First-principles data

At the rev-vdW-DF2 level, Ru(10-15) slab with a BH adsorbate layer (simulation cell of 1.35 nm² in the surface plane) (remark: the surface itself rearranges) shows a φ (coverage 20.7 nm⁻²) of 5.04 eV, a mean Bader partial charge summed over each adsorbate, at 20.7 adsorbates per square nanometer of 0.01 e, a φ (coverage 21.4 nm⁻²) of 4.83 eV, a mean Bader partial charge summed over each adsorbate, at 21.4 adsorbates per square nanometer of 0.01 e, a φ (coverage 23.6 nm⁻²) of 4.87 eV and a mean Bader partial charge summed over each adsorbate, at 23.6 adsorbates per square nanometer of 0.00 e.